Calculations on H<sub>2</sub>Se/CoSi<sub>2</sub>(111), clean surface, Si-Co-Si trilayer termination (coverage 0.91 per nm², intact) with rev-vdW-DF2 (remark: at best metastable, as a reacted form is lower in r2SCAN+rVV10) yield a shortest bond from adsorbate Se to surface Co of 2.40 Å.